gas-phase reaction B(NMe2)2 → B(NMe2) + NMe2 by a collision-limit estimate on r2SCAN-D4//PBE0-D3(BJ) (remark: not checked against measurements) → log10 of an upper bound on the high-pressure rate constant in s⁻¹ (200 °C) -17.9, log10 of an upper bound on the high-pressure rate constant in s⁻¹ (300 °C) -11.5, log10 of an upper bound on the high-pressure rate constant in s⁻¹ (400 °C) -7.0
gas-phase reaction [ZnMeCl]2 → 2 ZnMeCl by a collision-limit estimate on CCSD(T)//PBE0-D3(BJ) (remark: not checked against measurements) → log10 of an upper bound on the high-pressure rate constant in s⁻¹ (200 °C) 8.4, log10 of an upper bound on the high-pressure rate constant in s⁻¹ (300 °C) 9.8, log10 of an upper bound on the high-pressure rate constant in s⁻¹ (400 °C) 10.7
gas-phase reaction ZrCl3 → ZrCl2 + Cl by a collision-limit estimate on PBE0-D3(BJ) (remark: not checked against measurements; a ground state's spin is unsure) → log10 of an upper bound on the high-pressure rate constant in s⁻¹ (200 °C) -39.1, log10 of an upper bound on the high-pressure rate constant in s⁻¹ (300 °C) -29.3, log10 of an upper bound on the high-pressure rate constant in s⁻¹ (400 °C) -22.4
the gas-phase reaction Co(acac)(C4H6) → Co(C4H6) + acac, C4H6: butadiene, acac: acetylacetonato by a collision-limit estimate on ωB97M(2)//PBE0-D3(BJ) (remark: not checked against measurements; a ground state's spin is unsure) → log10 of an upper bound on the high-pressure rate constant in s⁻¹ (200 °C) -29.8, log10 of an upper bound on the high-pressure rate constant in s⁻¹ (300 °C) -21.0, log10 of an upper bound on the high-pressure rate constant in s⁻¹ (400 °C) -14.8
gas-phase reaction ZrCp2(OtBu)2 → ZrCp2(OtBu) + OtBu by a collision-limit estimate on ωB97M(2)//PBE0-D3(BJ) (remark: not checked against measurements) → log10 of an upper bound on the high-pressure rate constant in s⁻¹ (200 °C) -24.0, log10 of an upper bound on the high-pressure rate constant in s⁻¹ (300 °C) -16.2, log10 of an upper bound on the high-pressure rate constant in s⁻¹ (400 °C) -10.7
gas-phase reaction BiH2Br → BiH2 + Br by a collision-limit estimate on PBE0-D3(BJ) (remark: not checked against measurements) → log10 of an upper bound on the high-pressure rate constant in s⁻¹ (200 °C) -12.0, log10 of an upper bound on the high-pressure rate constant in s⁻¹ (300 °C) -7.2, log10 of an upper bound on the high-pressure rate constant in s⁻¹ (400 °C) -3.8
gas-phase reaction ReO3Cl → ReO3 + Cl by a collision-limit estimate on r2SCAN-D4//PBE0-D3(BJ) (remark: not checked against measurements) → log10 of an upper bound on the high-pressure rate constant in s⁻¹ (200 °C) -29.4, log10 of an upper bound on the high-pressure rate constant in s⁻¹ (300 °C) -21.3, log10 of an upper bound on the high-pressure rate constant in s⁻¹ (400 °C) -15.6
gas-phase reaction V(NtBu)I3 → V(NtBu)I2 + I by a collision-limit estimate on PBE0-D3(BJ) (remark: not checked against measurements) → log10 of an upper bound on the high-pressure rate constant in s⁻¹ (200 °C) -4.4, log10 of an upper bound on the high-pressure rate constant in s⁻¹ (300 °C) -0.5, log10 of an upper bound on the high-pressure rate constant in s⁻¹ (400 °C) 2.3
gas-phase reaction Ge(SH)4 → Ge(SH)3 + SH by a collision-limit estimate on ωB97M(2)//PBE0-D3(BJ) (remark: not checked against measurements) → log10 of an upper bound on the high-pressure rate constant in s⁻¹ (200 °C) -15.8, log10 of an upper bound on the high-pressure rate constant in s⁻¹ (300 °C) -9.9, log10 of an upper bound on the high-pressure rate constant in s⁻¹ (400 °C) -5.7
gas-phase reaction [NbCl5]2 → 2 NbCl5 by a collision-limit estimate on CCSD(T)//PBE0-D3(BJ) (remark: not checked against measurements) → log10 of an upper bound on the high-pressure rate constant in s⁻¹ (200 °C) 12.1
gas-phase reaction ZnMe(vinyl) → ZnMe + vinyl by a collision-limit estimate on ωB97M-V//PBE0-D3(BJ) (remark: not checked against measurements) → log10 of an upper bound on the high-pressure rate constant in s⁻¹ (200 °C) -19.4, log10 of an upper bound on the high-pressure rate constant in s⁻¹ (300 °C) -12.8, log10 of an upper bound on the high-pressure rate constant in s⁻¹ (400 °C) -8.2
gas-phase reaction Si(NMe2)3(hfac) → Si(NMe2)3 + hfac, hfac: hexafluoroacetylacetonato by a collision-limit estimate on PBE0-D3(BJ) (remark: not checked against measurements) → log10 of an upper bound on the high-pressure rate constant in s⁻¹ (200 °C) -27.0, log10 of an upper bound on the high-pressure rate constant in s⁻¹ (300 °C) -18.4, log10 of an upper bound on the high-pressure rate constant in s⁻¹ (400 °C) -12.4
gas-phase reaction GaMe2(iBu) → GaMe2 + iBu by a collision-limit estimate on PBE0-D3(BJ) (remark: not checked against measurements) → log10 of an upper bound on the high-pressure rate constant in s⁻¹ (200 °C) -12.6, log10 of an upper bound on the high-pressure rate constant in s⁻¹ (300 °C) -7.0, log10 of an upper bound on the high-pressure rate constant in s⁻¹ (400 °C) -3.1
gas-phase reaction ScCl3(PH3) → ScCl3 + PH3 by a collision-limit estimate on PBE0-D3(BJ) (remark: not checked against measurements) → log10 of an upper bound on the high-pressure rate constant in s⁻¹ (200 °C) 6.9, log10 of an upper bound on the high-pressure rate constant in s⁻¹ (300 °C) 8.6, log10 of an upper bound on the high-pressure rate constant in s⁻¹ (400 °C) 9.9
gas-phase reaction Ag(hfac)(OH2) → Ag(hfac) + H2O, hfac: hexafluoroacetylacetonato by a collision-limit estimate on CCSD(T)//PBE0-D3(BJ) (remark: not checked against measurements) → log10 of an upper bound on the high-pressure rate constant in s⁻¹ (200 °C) 10.1, log10 of an upper bound on the high-pressure rate constant in s⁻¹ (300 °C) 11.2, log10 of an upper bound on the high-pressure rate constant in s⁻¹ (400 °C) 12.0
the gas-phase reaction SbMe2(OEt) → SbMe2 + OEt by a collision-limit estimate on ωB97M(2)//PBE0-D3(BJ) (remark: not checked against measurements) → log10 of an upper bound on the high-pressure rate constant in s⁻¹ (200 °C) -13.4, log10 of an upper bound on the high-pressure rate constant in s⁻¹ (300 °C) -7.7, log10 of an upper bound on the high-pressure rate constant in s⁻¹ (400 °C) -3.7
gas-phase reaction PEt3 → PEt2 + Et by a collision-limit estimate on CCSD(T)//PBE0-D3(BJ) (remark: not checked against measurements) → log10 of an upper bound on the high-pressure rate constant in s⁻¹ (200 °C) -12.4, log10 of an upper bound on the high-pressure rate constant in s⁻¹ (300 °C) -6.7, log10 of an upper bound on the high-pressure rate constant in s⁻¹ (400 °C) -2.7
the gas-phase reaction Al(NMe2)2(OiPr) → Al(NMe2)2 + OiPr by a collision-limit estimate on ωB97M-V//PBE0-D3(BJ) (remark: not checked against measurements) → log10 of an upper bound on the high-pressure rate constant in s⁻¹ (200 °C) -34.9, log10 of an upper bound on the high-pressure rate constant in s⁻¹ (300 °C) -25.3, log10 of an upper bound on the high-pressure rate constant in s⁻¹ (400 °C) -18.5
gas-phase reaction ZrCpBr3 → ZrCpBr2 + Br by a collision-limit estimate on r2SCAN-D4//PBE0-D3(BJ) (remark: not checked against measurements) → log10 of an upper bound on the high-pressure rate constant in s⁻¹ (200 °C) -25.3, log10 of an upper bound on the high-pressure rate constant in s⁻¹ (300 °C) -17.8, log10 of an upper bound on the high-pressure rate constant in s⁻¹ (400 °C) -12.5
the gas-phase reaction Ca(OMe)2 → Ca(OMe) + OMe by a collision-limit estimate on r2SCAN-D4//PBE0-D3(BJ) (remark: not checked against measurements) → log10 of an upper bound on the high-pressure rate constant in s⁻¹ (200 °C) -24.3, log10 of an upper bound on the high-pressure rate constant in s⁻¹ (300 °C) -16.9, log10 of an upper bound on the high-pressure rate constant in s⁻¹ (400 °C) -11.8
the gas-phase reaction TaCl5(SMe2) → TaCl5 + Me2S by a collision-limit estimate on CCSD(T)//PBE0-D3(BJ) (remark: not checked against measurements) → log10 of an upper bound on the high-pressure rate constant in s⁻¹ (200 °C) 8.2, log10 of an upper bound on the high-pressure rate constant in s⁻¹ (300 °C) 9.9, log10 of an upper bound on the high-pressure rate constant in s⁻¹ (400 °C) 11.1
gas-phase reaction Rh(allyl)(CO)2 → Rh(CO)2 + allyl by a collision-limit estimate on PBE0-D3(BJ) (remark: not checked against measurements) → log10 of an upper bound on the high-pressure rate constant in s⁻¹ (200 °C) -14.3, log10 of an upper bound on the high-pressure rate constant in s⁻¹ (300 °C) -8.3, log10 of an upper bound on the high-pressure rate constant in s⁻¹ (400 °C) -4.1
gas-phase reaction CH2Br2 → CHBr2 + H by a collision-limit estimate on r2SCAN-D4//PBE0-D3(BJ) (remark: not checked against measurements) → log10 of an upper bound on the high-pressure rate constant in s⁻¹ (200 °C) -25.1, log10 of an upper bound on the high-pressure rate constant in s⁻¹ (300 °C) -17.7, log10 of an upper bound on the high-pressure rate constant in s⁻¹ (400 °C) -12.4
gas-phase reaction PbEt3 → PbEt2 + Et by a collision-limit estimate on ωB97M-V//PBE0-D3(BJ) (remark: not checked against measurements) → log10 of an upper bound on the high-pressure rate constant in s⁻¹ (200 °C) 9.3, log10 of an upper bound on the high-pressure rate constant in s⁻¹ (300 °C) 11.0, log10 of an upper bound on the high-pressure rate constant in s⁻¹ (400 °C) 12.3
gas-phase reaction Sn(dmp)2 → Sn(dmp) + dmp, dmp: 3-dimethylaminopropyl by a collision-limit estimate on CCSD(T)//PBE0-D3(BJ) (remark: not checked against measurements) → log10 of an upper bound on the high-pressure rate constant in s⁻¹ (200 °C) -8.0, log10 of an upper bound on the high-pressure rate constant in s⁻¹ (300 °C) -2.8, log10 of an upper bound on the high-pressure rate constant in s⁻¹ (400 °C) 0.8
gas-phase reaction Fe(mmp)3 → Fe(mmp)2 + mmp, mmp: 1-methoxy-2-methyl-2-propoxo by a collision-limit estimate on r2SCAN-D4//PBE0-D3(BJ) (remark: not checked against measurements) → log10 of an upper bound on the high-pressure rate constant in s⁻¹ (200 °C) -9.5, log10 of an upper bound on the high-pressure rate constant in s⁻¹ (300 °C) -4.1, log10 of an upper bound on the high-pressure rate constant in s⁻¹ (400 °C) -0.3
gas-phase reaction ReCp(CO)2(SMe2) → ReCp(CO)2 + Me2S by a collision-limit estimate on r2SCAN-D4//PBE0-D3(BJ) (remark: not checked against measurements) → log10 of an upper bound on the high-pressure rate constant in s⁻¹ (200 °C) -4.0, log10 of an upper bound on the high-pressure rate constant in s⁻¹ (300 °C) 0.0, log10 of an upper bound on the high-pressure rate constant in s⁻¹ (400 °C) 2.8
gas-phase reaction Mo(PhEt)2 → Mo(PhEt) + PhEt, PhEt: ethylbenzene by a collision-limit estimate on PBE0-D3(BJ) (remark: not checked against measurements) → log10 of an upper bound on the high-pressure rate constant in s⁻¹ (200 °C) -17.9, log10 of an upper bound on the high-pressure rate constant in s⁻¹ (300 °C) -11.1, log10 of an upper bound on the high-pressure rate constant in s⁻¹ (400 °C) -6.4
gas-phase reaction MgCl(SH) → MgCl + SH by a collision-limit estimate on ωB97M-V//PBE0-D3(BJ) (remark: not checked against measurements) → log10 of an upper bound on the high-pressure rate constant in s⁻¹ (200 °C) -22.2, log10 of an upper bound on the high-pressure rate constant in s⁻¹ (300 °C) -15.4, log10 of an upper bound on the high-pressure rate constant in s⁻¹ (400 °C) -10.6
gas-phase reaction GeMe3(OSiH3) → GeMe3 + OSiH3 by a collision-limit estimate on ωB97M-V//PBE0-D3(BJ) (remark: not checked against measurements) → log10 of an upper bound on the high-pressure rate constant in s⁻¹ (200 °C) -32.9, log10 of an upper bound on the high-pressure rate constant in s⁻¹ (300 °C) -23.9, log10 of an upper bound on the high-pressure rate constant in s⁻¹ (400 °C) -17.6
the gas-phase reaction SiF3(acac) → SiF3 + acac, acac: acetylacetonato by a collision-limit estimate on PBE0-D3(BJ) (remark: not checked against measurements) → log10 of an upper bound on the high-pressure rate constant in s⁻¹ (200 °C) -28.6, log10 of an upper bound on the high-pressure rate constant in s⁻¹ (300 °C) -20.0, log10 of an upper bound on the high-pressure rate constant in s⁻¹ (400 °C) -14.0
the gas-phase reaction In(NMe2)2 → In(NMe2) + NMe2 by a collision-limit estimate on r2SCAN-D4//PBE0-D3(BJ) (remark: not checked against measurements) → log10 of an upper bound on the high-pressure rate constant in s⁻¹ (200 °C) 10.6, log10 of an upper bound on the high-pressure rate constant in s⁻¹ (300 °C) 12.0, log10 of an upper bound on the high-pressure rate constant in s⁻¹ (400 °C) 12.9